Simulation summary

At the r²SCAN level, the (121) surface of ZrFeCo (Imma) shows a surface energy of 2.33 J/m².
At the r²SCAN level, tetragonal ordered Mg0.6Hg0.4Se (1 0 0) (I-4m2) shows a surface energy of 0.39 J/m².
At the r²SCAN level, ZrCuSiAs-type LaMnAsO (1 0 1) shows a surface energy of 1.00 J/m².
At the r²SCAN level, tetragonal Be1 Cu2 S4 Si1 (1 0 1) (I-42m) shows a surface energy of 0.59 J/m².
At the r²SCAN level, orthorhombic Nb6 O16 Sr1 (0 0 1) (Amm2) (remark: may be polar) shows a surface energy of 1.12 J/m².
According to r²SCAN+rVV10, orthorhombic Br2 I2 Nb1 (0 0 1) (Immm) has a surface energy of 0.16 J/m².
At the r²SCAN level, rhombohedral Ba4 O6 Ru1 (11-20) (R-3c) shows a surface energy of 0.67 J/m².
According to r²SCAN+rVV10, orthorhombic Ga1 O6 Y3 (1 1 0) (Cmc2_1) has a surface energy of 1.32 J/m².
At the r²SCAN level, orthorhombic Al1 Cu1 Ta1 (1 1 3) (Amm2) shows a surface energy of 2.51 J/m².
At the r²SCAN+rVV10 level, the (001) surface of Sc5SiTe4 (I4/m) shows a surface energy of 0.61 J/m².
According to r²SCAN, orthorhombic O5 Sc2 Ti1 (1 0 0) (Cmc2_1) has a surface energy of 0.99 J/m².
Experimentally, MgO (Fm-3m) has a surface energy of 1.2 J/m² ((100) face, fracture energy, fracture experiments). According to r²SCAN, a (1 0 0)-oriented surface of cubic magnesium oxide (MgO) (Pm-3m) (remark: perhaps lowered by a distortion) has a surface energy of 4.12 J/m².